Calculated properties

IrMo4Ti5 (P4/mmm, No. 123) by AM05 -> density of electronic states g(E) within roughly 0.2 eV on either side of the Fermi level 1.301 states/eV per atom
MnZnZr2 (P4/mmm, No. 123) by r²SCAN+rVV10 -> density of electronic states g(E) within roughly 0.2 eV on either side of the Fermi level 0.766 states/eV per atom, ⟨v_F⟩ 3.299 10⁵ m/s
1T''-NbTe2 by OFR2 -> density of electronic states g(E) within roughly 0.2 eV on either side of the Fermi level 0.414 states/eV per atom
MoSi (P213) by vdW-DF-C09 -> density of electronic states g(E) within roughly 0.2 eV on either side of the Fermi level 0.679 states/eV per atom
CdZn2STe2 (C222), -1% biaxial strain in the (001) plane by DFT (PBEsol) -> density of electronic states g(E) within roughly 0.2 eV on either side of the Fermi level 0.018 states/eV per atom, strain-induced change in total energy 1.242 meV atom⁻¹, mean biaxial stress (tension positive) -0.842 GPa
Al2AuGeSr (I4mm, No. 107) by HSE06 hybrid DFT -> density of electronic states g(E) within roughly 0.2 eV on either side of the Fermi level 0.202 states/eV per atom
NbW7 (P4/mmm, No. 123) by OFR2 -> density of electronic states g(E) within roughly 0.2 eV on either side of the Fermi level 0.368 states/eV per atom
InPu2Rh2 (P4/mbm, No. 127) by DFT (PBEsol) -> density of electronic states g(E) within roughly 0.2 eV on either side of the Fermi level 2.713 states/eV per atom, spin polarisation in the vicinity of the Fermi level 82.66 %, largest on-site spin moment 4.570 Bohr magnetons
AgNb6Ni (Pm-3, No. 200) by r²SCAN+rVV10 -> density of electronic states g(E) within roughly 0.2 eV on either side of the Fermi level 1.216 states/eV per atom
Sr2Ti2P2OF2 (I4/mmm) by DFT (PBEsol) -> density of electronic states g(E) within roughly 0.2 eV on either side of the Fermi level 0.420 states/eV per atom, modulus of rigidity (Hill average) 48.38 GPa, Young's modulus (Voigt–Reuss–Hill average) 122.6 GPa, elastic stiffness c11 197.0 GPa, elastic stiffness c12 83.27 GPa, elastic stiffness c13 45.67 GPa
GeSe3 (P21/m, No. 11), (001) biaxial strain, ε = +1.6% by DFT (PBEsol) -> density of electronic states g(E) within roughly 0.2 eV on either side of the Fermi level 0.064 states/eV per atom
HgIr2Mo (P4/mmm, No. 123) by DFT (PBEsol) -> density of electronic states g(E) within roughly 0.2 eV on either side of the Fermi level 0.543 states/eV per atom, ⟨v_F⟩ 6.240 10⁵ m/s, modulus of rigidity (Hill average) 100.3 GPa, Young's modulus (Voigt–Reuss–Hill average) 264.4 GPa, elastic stiffness c11 465.4 GPa, elastic stiffness c12 114.2 GPa
ordered In2Se0.5S0.5 (Amm2, No. 38) by mBEEF -> density of electronic states g(E) within roughly 0.2 eV on either side of the Fermi level 0.219 states/eV per atom
AgAuIn2Zn2 (P3m1, No. 156) by OFR2 -> density of electronic states g(E) within roughly 0.2 eV on either side of the Fermi level 0.337 states/eV per atom
CoCu5 (P2/m) by DFT (PBEsol) -> density of electronic states g(E) within roughly 0.2 eV on either side of the Fermi level 0.560 states/eV per atom, spin polarisation in the vicinity of the Fermi level -41.43 %, modulus of rigidity (Hill average) 69.13 GPa, Young's modulus (Voigt–Reuss–Hill average) 183.7 GPa, largest on-site spin moment 1.346 Bohr magnetons, Poisson's ratio (Hill) 0.329
AgAl3In4 (P4/mmm, No. 123) by DFT (PBEsol) -> density of electronic states g(E) within roughly 0.2 eV on either side of the Fermi level 0.396 states/eV per atom
NbCu3Al (Cmcm), -0.75% uniaxial strain along [001] by r2SCAN meta-GGA -> density of electronic states g(E) within roughly 0.2 eV on either side of the Fermi level 0.442 states/eV per atom, strain-induced change in total energy 0.168 meV atom⁻¹, uniaxial normal stress (compression negative) -0.657 GPa
Co3MnNi2Pt2 (P-4m2, No. 115) by DFT (PBEsol) -> density of electronic states g(E) within roughly 0.2 eV on either side of the Fermi level 1.073 states/eV per atom, spin polarisation in the vicinity of the Fermi level -23.91 %, largest on-site spin moment 3.295 Bohr magnetons
CdOZr3 (Cmcm, No. 63), at the lattice parameters of MgZr3O by TM -> density of electronic states g(E) within roughly 0.2 eV on either side of the Fermi level 0.693 states/eV per atom
RuPb2 (P4/mmm) by SCAN -> density of electronic states g(E) within roughly 0.2 eV on either side of the Fermi level 0.491 states/eV per atom, ⟨v_F⟩ 4.642 10⁵ m/s
Ca3Ge4In2 (C2/m, No. 12) by DFT (PBEsol) -> density of electronic states g(E) within roughly 0.2 eV on either side of the Fermi level 0.253 states/eV per atom
C3GeSi4 (Pm, No. 6) by r2SCAN meta-GGA -> density of electronic states g(E) within roughly 0.2 eV on either side of the Fermi level 0.093 states/eV per atom
Ag3CuLaSi2 (Amm2, No. 38), (001) biaxial strain, ε = +1.5% by vdW-DF2 -> density of electronic states g(E) within roughly 0.2 eV on either side of the Fermi level 0.353 states/eV per atom
BSSb (R-3m, No. 166), at the lattice parameters of SbBSe by HISS -> density of electronic states g(E) within roughly 0.2 eV on either side of the Fermi level 0.101 states/eV per atom
rock-salt SeY (Fm-3m, No. 225) by DFT (PBEsol) -> density of electronic states g(E) within roughly 0.2 eV on either side of the Fermi level 0.483 states/eV per atom, ⟨v_F⟩ 8.718 10⁵ m/s
AgAu2Pb (Cmc21, No. 36) by WC (remark: doubtful) -> density of electronic states g(E) within roughly 0.2 eV on either side of the Fermi level 0.380 states/eV per atom
Po3TeY4 (Pm-3m, No. 221) by DFT (PBEsol) -> density of electronic states g(E) within roughly 0.2 eV on either side of the Fermi level 0.602 states/eV per atom
Li3Nb2Pt (Pmm2, No. 25) by r2SCAN meta-GGA -> density of electronic states g(E) within roughly 0.2 eV on either side of the Fermi level 0.543 states/eV per atom
CuInO6Sn2 (R3, No. 146), under uniaxial strain of -4.5% in the [0001] direction, other dimensions fixed by r2SCAN meta-GGA -> density of electronic states g(E) within roughly 0.2 eV on either side of the Fermi level 0.744 states/eV per atom, strain-induced change in total energy 13.83 meV atom⁻¹, uniaxial normal stress (compression negative) -7.542 GPa
La4CoAg2 (C2/m), at 6 GPa by r2SCAN meta-GGA -> density of electronic states g(E) within roughly 0.2 eV on either side of the Fermi level 0.862 states/eV per atom
UGeS (P4/nmm) by DFT (PBEsol) -> density of electronic states g(E) within roughly 0.2 eV on either side of the Fermi level 1.609 states/eV per atom, spin polarisation in the vicinity of the Fermi level 71.06 %, modulus of rigidity (Hill average) 75.86 GPa, Young's modulus (Voigt–Reuss–Hill average) 185.7 GPa, elastic stiffness c11 212.2 GPa, elastic stiffness c12 135.1 GPa
CsRbNbCl4Br2 (I-4m2), +1.5% uniaxial strain along [001] by DFT-LDA -> density of electronic states g(E) within roughly 0.2 eV on either side of the Fermi level 1.169 states/eV per atom